Simulation summary

Al12FeMn (Amm2, orthorhombic), neutral Al monovacancy (next to 9 Al, 1 Fe and 1 Mn), 28-atom simulation cell; r2SCAN; average outward relaxation of the first-neighbor shell around the defect -0.066 Å; maximum atomic displacement in the host lattice 0.197 Å
V6Mo (R-3), (11-20) surface, 16.7 Å film; LDA (VWN); average DOS within approximately ±0.2 eV of the Fermi level 1.500 states/eV per atom
SnCoTi4 (P4/mcc, tetragonal); PBEsol; elastic stiffness constant C33 252.1 GPa; elastic stiffness constant C44 57.69 GPa; Poisson's ratio (Voigt–Reuss–Hill average) 0.344; isotropic aggregate V_P 5.475 km s⁻¹; aggregate shear-wave velocity V_S 2.667 km s⁻¹; Debye temperature (elastic) 349.4 K
InAu2Ni2 (C2/c, monoclinic), Hg on the Au site (next to 2 Au, 2 In and 6 Ni), 1-in-12 replacement; PBEsol; a-axis lattice constant 7.137 Å; unit cell dimension b 12.53 Å; length of lattice vector c 4.384 Å; mean distance between the dopant and its 10 nearest neighbours 2.737 Å; change in average atomic volume 0.751 %
Mg4YCu (Cmmm), Pb substituting for Mg (site 2 of 6), 1 in 32; r2SCAN; substitution energy E_sub -0.7 eV
SnBa3Cl2 (001) (Immm, orthorhombic), film thickness 13.7 Å; r2SCAN; E_surf 0.2 J m⁻²
Hf8C2N3 (C2/m), neutral C vacancy, 26-atom cell; LDA; average DOS within approximately ±0.4 eV of the Fermi level 0.489 states/eV per atom
RuKTeO6 (11-20) (P312, trigonal), film thickness 10.4 Å; r2SCAN (remark: not the ground state); net magnetization 0.2 μB per atom